First-principles data

hexagonal indium(III) nitride, Mn_In, substitution level 1/18
functional: PET-OMat-S (machine-learned potential)
substitutional energy: 0.5 eV

GeSi6C (Amm2), Sb_Ge, substitution level 1/4
functional: r2SCAN
lattice parameter a: 3.707 Å
b lattice parameter: 7.452 Å
unit-cell edge length c: 10.42 Å
average distance from the dopant site to its 4 nearest neighbors: 2.499 Å
relative change in volume per atom: 1.599 %

FeMn2Sr3O9 (P3m1)
functional: r2SCAN+rVV10
DOS within ~0.4 eV of EF: 0.217 states/eV per atom
spin polarization around the Fermi energy: 53.40 %
maximum atom-resolved spin moment: 3.197 μ_B

(1 0 0) NiTiMg surface (P4/nmm), film thickness 6.0 Å
functional: PET-OMat-S (machine-learned potential)
surface energy σ: 1.6 J/m²

HgCdZn2Te2Se2 (C2)
functional: HSE06
crystallographic density Dx: 6.151 g/cm3
nearest-neighbor distance averaged over all atoms: 2.584 Å
lattice parameter a: 13.80 Å
b lattice parameter: 6.106 Å
unit-cell edge length c: 6.123 Å
conventional-cell β: 116.3 degrees

(10-11) alpha-titanium surface (P6_3/mmc), film thickness 19.8 Å
functional: WC
DOS within ~0.2 eV of EF: 1.409 states/eV per atom

Mo2O2ICl7 (P1)
functional: rev-vdW-DF2
calculated E_gap: 0.6 eV

HfZr3N4 (P4/mmm), (110) surface, 11.4 Å film
functional: r2SCAN+SOC
remark: doubtful
DOS within ~0.2 eV of EF: 0.301 states/eV per atom

(0001) CoRu2 surface (P-3m1), film thickness 12.6 Å
functional: optB88-vdW
magnetic moment per atom: 0.3 μB per atom

RhIr2Sc4 (R-3m)
functional: PET-OMat-S (machine-learned potential)
K0: 124 GPa

(0 0 1) SnGe2 surface (Imma), H-terminated 9.0 Å slab
functional: r2SCAN+rVV10
E_vac − E_VBM: 4.4 eV

SnTa3 (P4/mmm), neutral Sn_Ta (site 2 of 2), cell size N_atoms = 32
functional: HSE06
DOS within ~0.4 eV of EF: 0.480 states/eV per atom